Computed values

monoclinic HfO2 (P21/c), Ti on Hf's site next to interstitial Li, net spin 1 μB at charge 0 and 2 μB at charge -1 / DD-r2SCAN (remark: from an extrapolated curve; such barriers missed their lab check, and real ones can be far lower) / classical activation energy for electron capture at charge 0, from the CC diagram 0.04 eV